DFT results

LAK on r2SCAN geometries run on zinc-doped GaSb (F-43m) with a dopant concentration of 5.5×10²⁰ atoms/cm³ (3.12% of the gallium replaced), periodic dopant array, charge state q = 0, cell fixed to the undoped r2SCAN+rVV10 lattice, no SOC (remark: not checked against measurements) finished: number of mobile holes per impurity atom = 1
DFT (r2SCAN) run on In-Ga-Zn oxide (amorphous, 2:3:1 metal atomic ratio), In atom (bonded to 6 O; 3.50 Å from the defect) at an O vacancy with one H 2.0 Å away (charge -1; as H on metal; the missing O was bonded to 1 In and 2 Ga; the metals nearest to the vacant site are In at 1.5 Å, Ga at 2.0 Å, Ga at 2.6 Å, Zn at 3.3 Å and Ga at 3.4 Å) (remark: not checked against measurements; a learned potential made the glass; it may ionize in a larger cell; metals trap two of the electrons, and in HSE06 such forms are almost never as stable as charge +1; without the cell's charged background, about 0.2 eV higher per unit of positive charge; with the core hole its sign may differ) finished: ΔE_B(In 1s, initial state) with respect to the pristine-film In average = 0.04 eV, defect-induced initial-state shift in the In 1s binding energy of the same atom = 0.10 eV
PBEsol ΔSCF on r2SCAN geometries run on amorphous HfO2 film with Ti3AlC(001) top and bottom electrodes, O atom (bonded to 4 Hf at 2.03 to 2.81 Å; 3.4 Å from the defect's centre; 4.5 Å into the amorphous HfO2 from the electrode's outer plane) at N on O's site (1.6 Å into the amorphous HfO2 from the electrode's outer plane) in a stack (remark: atoms' shifts narrowly missed their lab check; one small model of the interface; the stack's own moments are left out; the shift's zero is unsure by a few tenths of an eV) finished: O 1s core-level shift relative to the mean binding energy 3 to 5.5 Å from the metal in defect-free amorphous HfO2 = -0.45 eV, frozen-orbital (initial-state) contribution to the O 1s BE shift relative to the mean line of defect-free amorphous HfO2 at 3–5.5 Å from the metal = -0.55 eV, final-state contribution to the O 1s core-level shift relative to the average line 3 to 5.5 Å from the metal in defect-free amorphous HfO2 = 0.10 eV
r2SCAN+rVV10 run on lone sodium (Na) atom on free-standing pristine monolayer 1H-WSe2, lattice stretched 2% in both in-plane directions (remark: this method missed its lab check) finished: E_b at the lowest-energy site, relative to the free atom (positive = bound) = 1.10 eV, E_TS − E_free atom for penetration through the sheet = 3.93 eV, energy at the most stable site relative to bulk Na = 0.03 eV, relative energy of the pass-through transition state (zero: Na atom in its bulk) = 5.06 eV
r2SCAN + T-matrix and Boltzmann transport run on bixbyite In2O3 (space group Ia-3, cubic), N_O center, charge state -1, free-carrier scattering neglected, defect concentration 1 × 10²⁰ cm⁻³, T = 300 K, RTA (remark: this method missed its lab check on dopants that give free carriers; the defect's scattering is probably a little low) finished: frequency up to which the spectral thermal conductivity integrates to 50% of κ_lat = 1.6 THz, phonon mean free path Λ corresponding to a normalized cumulative thermal conductivity of 50% = 120 nm
DFT (r2SCAN) run on O vacancy with added H and OH near the interface of SiO2 on Si(001) (model 3), 5.6 angstroms inside the SiO2 (amorphous) from interface 1 (remark: one site in one model; this method missed its lab check) finished: O–H interatomic distance, q = 0 = 0.962 Å, harmonic wavenumber of the O-H stretching vibration for charge state 0 = 3801 1/cm, anharmonic O–H stretching frequency, charge state 0 = 3622 1/cm, harmonic O-D stretching-mode wavenumber in the 0 charge state = 2767 1/cm, anharmonic O-D LVM wavenumber, q = 0 = 2672 1/cm
r2SCAN+rVV10 run on polar Pca2₁ phase of ZrO2 with 3.12 cat.% Al and 3.12 cat.% V, 0 GPa, Zr30AlVO64 quasirandom supercell, single configuration, single domain, 1-axis on the long axis, 3-axis on the polarization vector as defined from cubic fluorite finished: clamped-ion piezoelectric constant e33 = 0.62 C m⁻², ion-relaxation contribution to e33 = -2.47 C m⁻², frozen-ion elastic constant C33 = 432 GPa
DFT (r2SCAN) run on monoclinic ZrO2 (space group P21/c), Zn on Zr's site, net spin 2 μB at charge +2 and 1 μB at charge +1 (remark: the same atoms are lower as another defect; one charge is never the lowest (negative U); such values missed their lab check) finished: energy of the effective phonon mode at charge +2, 1D configuration coordinate for the +2/+1 transition = 27 meV, reorganization energy in charge state +1, from the optimized geometry of charge state +2 = 1.00 eV, mean number of phonons emitted (Huang–Rhys factor) on relaxing in charge state +1 from the charge +2 geometry = 24, energy of the effective phonon mode at charge +1, 1D configuration coordinate for the +2/+1 transition = 34 meV, 0 K emission peak width (FWHM) for capture of a CBM electron by the +2 charge state = 0.47 eV
BEEF-vdW on rescaled rev-vdW-DF2 geometries run on phosphorus ingress at the (110) face of tungsten, phosphorus at 1.8 atoms/nm², surface-to-subsurface, from the lowest-energy surface site to the lowest-energy site 2.15–4.3 Å deep (remark: not checked against measurements; the saddle leads to a state with a displaced host atom) finished: zero-point-exclusive overall barrier height = 8.47 eV
HSE06 ΔSCF run on amorphous SiO2 on amorphous InGaZnO4 (model 2), Si atom (bonded to 4 O at 1.58 to 1.77 Å; 3.1 Å from the defect's centre; 5.5 Å into the amorphous SiO2 from the interface) at an O vacancy with added H (charge +3; 4.6 Å into the amorphous SiO2 from the interface) in a stack (remark: atoms' shifts narrowly missed their lab check; one small model of the interface; includes a wider rearrangement of the stack; atoms move off their sites; the passivant doesn't stay bonded at the defect; the frozen core made Si's shifts 12% too large in test molecules) finished: ΔBE(Si 2p) vs. the interior mean of defect-free amorphous SiO2 = 2.78 eV
DFT (r2SCAN) run on Ga-Zn-O in the amorphous phase (Ga:Zn at. ratio 2:1), O atom (bonded to 3 Ga; 2.45 Å from the defect) at an O vacancy holding one H (charge -1; as H on metal; the missing O was bonded to 2 Ga and 2 Zn; nearest metals Ga at 1.6 Å, Ga at 2.1 Å, Zn at 2.4 Å, Zn at 3.3 Å and Zn at 3.4 Å) (remark: such values missed their lab check; a learned potential made the glass; metals trap two of the electrons; includes a lasting rearrangement of the glass) finished: ¹⁷O quadrupolar coupling constant C_Q = 5.07 MHz, electric field gradient asymmetry parameter = 0.39
rev-vdW-DF2 run on the reaction RuCl4* → RuCl3* + Cl* on Ru/Si-terminated CsCl-type RuSi(110) precovered with 4.1 I per nm², 0.97 nm² cell (remark: the saddle has no imaginary mode on a rigid slab; the layer rearranges into a higher form than its reference, and a lower one may exist) finished: d(Ru–Cl) at the transition state for the bond being cleaved = 3.63 Å, transition-state net Bader charge of the adsorbate = -1.46 e, ZPE difference between transition state and initial state = -0.01 eV